Simulation summary

formula  symmetry  method  result
NbSbO4  Pna21  r2SCAN  average on-site force constant of Nb 483 N/m; average on-site force constant of Sb 251 N/m; average on-site force constant of O 205 N/m
orthorhombic GaMgON  Pca2_1  r2SCAN  average on-site force constant of Mg 202 N/m; average on-site force constant of Ga 311 N/m; average on-site force constant of O 204 N/m; average on-site force constant of N 306 N/m
rhombohedral MnBa2B6O12  R-3  r²SCAN+U  average on-site force constant of Ba 95 N/m; average on-site force constant of Mn 127 N/m; average on-site force constant of B 652 N/m; average on-site force constant of O 391 N/m
rhombohedral PdMn3O8  R-3m  r²SCAN+U+rVV10  average on-site force constant of Mn 437 N/m; average on-site force constant of Pd 646 N/m; average on-site force constant of O 249 N/m
monoclinic Cd2HgTe3  Cc  r²SCAN+rVV10  average on-site force constant of Hg 62 N/m; average on-site force constant of Cd 76 N/m; average on-site force constant of Te 105 N/m
Pr(SO4)(OH)  P21/c  r2SCAN  average on-site force constant of Pr 205 N/m; average on-site force constant of H 277 N/m; average on-site force constant of S 1249 N/m; average on-site force constant of O 368 N/m
hexagonal CrBeLa3S7  P6_3  r2SCAN  average on-site force constant of La 116 N/m; average on-site force constant of Be 117 N/m; average on-site force constant of Cr 173 N/m; average on-site force constant of S 111 N/m
triclinic AlKAs2O7  P-1  r2SCAN  average on-site force constant of K 35 N/m; average on-site force constant of Al 288 N/m; average on-site force constant of As 814 N/m; average on-site force constant of O 299 N/m
MgZrN2  R-3m  r2SCAN  average on-site force constant of Mg 122 N/m; average on-site force constant of Zr 309 N/m; average on-site force constant of N 204 N/m
RbMgAuSe2  Cmme  r²SCAN+rVV10  average on-site force constant of Rb 20 N/m; average on-site force constant of Mg 90 N/m; average on-site force constant of Au 105 N/m; average on-site force constant of Se 111 N/m
Ba2YVO6  Fm-3m  r2SCAN  average on-site force constant of Ba 95 N/m; average on-site force constant of Y 246 N/m; average on-site force constant of V 314 N/m; average on-site force constant of O 152 N/m
γ-manganese tetraphosphide  -  r2SCAN  average on-site force constant of Mn 335 N/m; average on-site force constant of P 249 N/m
monoclinic trizinc diarsenate  P2_1/c  r2SCAN  average on-site force constant of Zn 157 N/m; average on-site force constant of As 769 N/m; average on-site force constant of O 267 N/m
trigonal Sr2BaAs2  P-3m1  r²SCAN+rVV10  average on-site force constant of Ba 47 N/m; average on-site force constant of Sr 73 N/m; average on-site force constant of As 70 N/m
hexagonal Ga2SrP2  P6_3/mmc  r2SCAN  average on-site force constant of Sr 87 N/m; average on-site force constant of Ga 132 N/m; average on-site force constant of P 141 N/m
triclinic NiCaP2O7  P-1  r²SCAN+U  average on-site force constant of Ca 131 N/m; average on-site force constant of Ni 167 N/m; average on-site force constant of P 1021 N/m; average on-site force constant of O 362 N/m
Ru2Ge3  Pbcn  r2SCAN  average on-site force constant of Ru 269 N/m; average on-site force constant of Ge 174 N/m
orthorhombic NbBa3P3O  Pnma  r²SCAN+rVV10  average on-site force constant of Ba 75 N/m; average on-site force constant of Nb 400 N/m; average on-site force constant of P 112 N/m; average on-site force constant of O 179 N/m
orthorhombic SnSr2Se3F2  Pnma  r2SCAN  average on-site force constant of Sr 77 N/m; average on-site force constant of Sn 203 N/m; average on-site force constant of Se 104 N/m; average on-site force constant of F 57 N/m
hexagonal Zn2Ta  P6_3/mmc  r2SCAN  average on-site force constant of Ta 177 N/m; average on-site force constant of Zn 143 N/m
fluorite-type PtGa2  Fm-3m  r2SCAN  average on-site force constant of Pt 138 N/m; average on-site force constant of Ga 99 N/m
hexagonal MgLa4Si3O13  P6_3  r2SCAN  average on-site force constant of La 200 N/m; average on-site force constant of Mg 95 N/m; average on-site force constant of Si 746 N/m; average on-site force constant of O 255 N/m
monoclinic indium sesquiselenide  C2/m  r²SCAN+rVV10  average on-site force constant of In 100 N/m; average on-site force constant of Se 92 N/m
rhombohedral AlInO3  R-3  r2SCAN  average on-site force constant of In 293 N/m; average on-site force constant of Al 286 N/m; average on-site force constant of O 238 N/m
hexagonal InPtY  P-62m  r2SCAN  average on-site force constant of Y 91 N/m; average on-site force constant of Pt 99 N/m; average on-site force constant of In 110 N/m
monoclinic Mg2BiNa3O6  C2/m  r2SCAN  average on-site force constant of Na 69 N/m; average on-site force constant of Bi 513 N/m; average on-site force constant of Mg 155 N/m; average on-site force constant of O 168 N/m
orthorhombic MoYN3  Pmc2_1  r2SCAN  average on-site force constant of Y 178 N/m; average on-site force constant of Mo 610 N/m; average on-site force constant of N 250 N/m
rhombohedral magnesium orthotellurate  R-3  r2SCAN  average on-site force constant of Mg 157 N/m; average on-site force constant of Te 835 N/m; average on-site force constant of O 244 N/m
orthorhombic SnZnCuO4  Imma  r2SCAN  average on-site force constant of Cu 205 N/m; average on-site force constant of Zn 143 N/m; average on-site force constant of Sn 433 N/m; average on-site force constant of O 208 N/m
hexagonal barium hexagallate  P6_3mc  r2SCAN  average on-site force constant of Ba 122 N/m; average on-site force constant of Ga 300 N/m; average on-site force constant of O 239 N/m
D024 Pd3Ti  -  r2SCAN  average on-site force constant of Ti 92 N/m; average on-site force constant of Pd 152 N/m
Ga3O3(PO4)  R3m  r2SCAN  average on-site force constant of Ga 325 N/m; average on-site force constant of P 1037 N/m; average on-site force constant of O 334 N/m